DFT results

* W3MoS5Se3 in Pm: LDA calculated lowest direct band-gap energy E_dir 1.278 eV